First-principles data

Crystal	Space group	System	Functional	Remark	Mean density of states in a window of roughly ±0.2 eV centred on EF [states/eV per atom]
MgLaIrSi2	I-4m2, #119	(100) surface plane, 8.2 Å thick film	DFT-PBEsol	-	0.654
CaRu2As2	I4/mmm, #139	(100) surface plane, 4.2 Å thick film	MGGAC	-	0.963
CuInSn2	P4/mmm, #123	(110) surface plane, 9.1 Å thick film	hybrid DFT (HSE06)	doubtful	0.342
NiAgSe3	C2/m, #12	(010) surface plane, 11.6 Å thick film	DFT (LDA)	-	0.689